DFT results

Calculations on Eu2O3H2 (space group No. 164) with HSE yield a calculated Eg^dir of 1.37 eV. With r²SCAN, we obtain for PbIn2AgBa (space group No. 107) a CIELAB lightness of 81, a redness (a*) of 1, a b* coordinate in CIELAB colour space of -3 and a CIELAB chroma of 4. With r²SCAN, we obtain for BiGa2AlB4O12 (space group No. 5) a Ga 4p electron count per atom (filled states) of 0.8, an occupied Ga 4p band centre relative to the VBM of -4.98 eV, an Al 3p electron count per atom (filled states) of 0.7, an occupied Al 3p band centre relative to the VBM of -5.03 eV, a B 2p electron count per atom (filled states) of 1.0 and an occupied B 2p band centre relative to the VBM of -5.08 eV. With r²SCAN, we obtain for Zr3In2OF12 (space group No. 166) a zirconium electric field gradient (Vzz) of -5.74 ×10²¹ V/m², a quadrupole asymmetry parameter for zirconium of 0.48, an unsigned quadrupole coupling constant (QCC) of Zr of 24.4 MHz, a highest nuclear quadrupole resonance frequency of zirconium of 7.04 MHz, an oxygen electric field gradient (Vzz) of 0.131 ×10²¹ V/m² and a quadrupole asymmetry parameter for oxygen of 0.00. Calculations on SnZn2Mg2 (space group No. 65) with r²SCAN yield an average Bader charge of Mg of 1.54 e, an average Bader charge of Zn of -0.87 e and an average Bader charge of Sn of -1.33 e. With r²SCAN, we obtain for InNaSe2 (space group No. 166) a dE_g/dP of 3.9 meV/GPa, a calculated derivative of the band gap with respect to ln V of -0.16 eV, a calculated direct-gap volume deformation potential aV of -0.69 eV and a B of 42.5 GPa. With r²SCAN, we obtain for Pd5MgLaP2 (space group No. 123) a ρ × λ (worst axis) of 34.5 ×10⁻¹⁶ Ω m². Calculations on Ca8Ir2In (space group C2) with r²SCAN yield a ρ × λ (worst axis) of 48.7 ×10⁻¹⁶ Ω m². With r2SCAN + SOC, we obtain for orthorhombic perovskite ScYO3 a VB spin splitting of 0.00 meV, a valence-band linear Rashba/Dresselhaus spin-splitting coefficient of 0.00 eV Å, a CB spin splitting of 0.00 meV and a spin-splitting coefficient α for conduction electrons of 0.00 eV Å. With r²SCAN, we obtain for Sc4As2SeS (space group No. 10) a single-crystal elastic constant C11 of 166 GPa, a single-crystal elastic constant C12 of 45.6 GPa, a single-crystal elastic constant C13 of 58.7 GPa, a single-crystal elastic constant C22 of 171 GPa, a single-crystal elastic constant C23 of 59.9 GPa and a single-crystal elastic constant C33 of 158 GPa. With r2SCAN+rVV10, we obtain for MnZnTe2 (space group No. 115) a Zn 3d electron count per atom (filled states) of 10, an occupied Zn 3d band centre relative to the VBM of -6.64 eV, a Mn 3d electron count per atom (filled states) of 5.4, an occupied Mn 3d band centre relative to the VBM of -2.73 eV, a Te 5s electron count per atom (filled states) of 1.8 and an occupied Te 5s band centre relative to the VBM of -10.77 eV. With r²SCAN, we obtain for CaCuAg2Al2 (space group Cmmm) an average Bader charge of Ca of 1.40 e, an average Bader charge of Cu of -1.19 e, an average Bader charge of Ag of -1.07 e and an average Bader charge of Al of 0.96 e. With r2SCAN+rVV10, we obtain for SmAuSb2 (space group P4/nmm) a nearest-neighbour Au–Sb distance of 2.85 Å, a shortest Sb–Sb distance of 3.09 Å and a nearest-neighbour Sm–Sb distance of 3.19 Å. With r2SCAN + SOC, we obtain for Sn2InSbSe5 (space group No. 36) a VB spin splitting of 57 meV, a CB spin splitting of 0.00 meV and a spin-splitting coefficient α for conduction electrons of 0.21 eV Å. With r2SCAN shifted to the HSE06 gap, we obtain for Sm3Sb5O12 (space group No. 217) a photon energy hν at the 10 per micron onset of direct absorption of 4.28 eV, a coefficient of direct absorption for 589 nm light of 0.00 per μm and a η_max of an ideal 0.5 μm thick solar cell (direct transitions only) of 0.0 %. Calculations on Ag3MgSc4 (space group No. 47) with r²SCAN yield an ωp of 3.76 eV, an RMS Fermi velocity of 3.67 ×10⁵ m/s, a ρ0 × λ of 13.9 ×10⁻¹⁶ Ω m², a ħω_p,min of 3.46 eV, a maximum plasma frequency of 4.26 eV and a product of bulk resistivity and mean free path (ρ0λ) along the optimal axis of 11.8 ×10⁻¹⁶ Ω m². Calculations on InAu4Ca5 (space group No. 123) with r²SCAN yield a nearest-neighbour Ca–Au distance of 3.11 Å and a nearest-neighbour Ca–In distance of 3.33 Å. With r2SCAN+rVV10, we obtain for NpIn2TlI6 (space group No. 146) a magnetic moment of 0.40 Bohr magnetons per atom. With r2SCAN+U+rVV10, we obtain for MgMnO2H2Cl2 (space group No. 156) a m*_DOS (electrons) of 0.41 m_0, an electron effective density of states (Nc) at 300 K of 6.6e+18 per cm³, an energy of the next same-spin conduction band above the lowest conduction band of 0.75 eV, an effective mass of holes of 9.4 m_0, a hole DOS effective mass of 8.7 m_0 and an effective valence band density of states (300 K) of 6.4e+20 per cm³. With r2SCAN+rVV10, we obtain for TcKH2Br8 (space group No. 2) a Br 4p electron count per atom (filled states) of 5.3 and an occupied Br 4p band centre relative to the VBM of -1.85 eV. With r²SCAN, we obtain for Ga16Pt7Zr6 (space group No. 225) an average Bader charge of Zr of 1.42 e, an average Bader charge of Pt of -1.55 e and an average Bader charge of Ga of 0.15 e. With r²SCAN, we obtain for TiY2Si2 (space group No. 127) a d ln μ/d ln V of the magnetic moment μ of 0.65 and a B of 91.7 GPa. Calculations on InRhFeZr (space group No. 216) with r²SCAN yield an atomic volume of 16.7 A^3/atom. Calculations on Sn5Na2Br12 (space group No. 12) with r2SCAN+rVV10 yield a Sn 5s electron count per atom (filled states) of 1.9, an occupied Sn 5s band centre relative to the VBM of -5.28 eV, a Sn 5p electron count per atom (filled states) of 1.5, a Br 4p electron count per atom (filled states) of 5.4 and an occupied Br 4p band centre relative to the VBM of -2.45 eV. With r2SCAN+rVV10, we obtain for Cs2KYAs2 (space group Ibam) a single-crystal elastic constant C11 of 31.4 GPa, a single-crystal elastic constant C12 of 11.8 GPa, a single-crystal elastic constant C13 of 6.6 GPa, a single-crystal elastic constant C22 of 33.4 GPa, a single-crystal elastic constant C23 of 13.5 GPa and a single-crystal elastic constant C33 of 45.4 GPa. With r²SCAN, we obtain for BiAg4Sr (space group No. 216) a dip position in the reflection spectrum of 450 nm and a R_min at the reflectivity dip of 53 %. Calculations on PdPt3In (space group Pnma) with r²SCAN yield an unscreened Drude plasma energy of 3.35 eV, a smallest principal Drude plasma energy ħω_p of 2.85 eV, a first (lowest) plasmon energy of 22.46 eV, a negative of the ratio of the real to the imaginary part of the permittivity at 633 nm of 0.31, an αs (opaque sample) of 33 % and a luminous transmittance of a 10 nm thick film of 19 %. Calculations on HgMgNaSb (space group No. 216) with r²SCAN yield a nearest-neighbour Mg–Hg distance of 3.15 Å, a nearest-neighbour Mg–Sb distance of 3.15 Å and a nearest-neighbour Na–Hg distance of 3.15 Å. With r2SCAN+rVV10, we obtain for Bi2Y4PSe (space group No. 10) a mean Y Bader volume of 16.4 Å^3, a mean Bi Bader volume of 41.6 Å^3, a mean P Bader volume of 33.3 Å^3 and a mean Se Bader volume of 33.2 Å^3. Calculations on Tc2ZnSr3O9 (space group No. 164) with r²SCAN yield a calculated band gap of 0.12 eV. Calculations on Cu4IBr2Cl (space group No. 121) with r²SCAN yield a nearest-neighbour Cu–Cl distance of 2.33 Å, a nearest-neighbour Cu–Br distance of 2.47 Å and a nearest-neighbour Cu–I distance of 2.57 Å. With r²SCAN, we obtain for CuHo3SiS7 (space group No. 173) a bulk modulus of 75 GPa.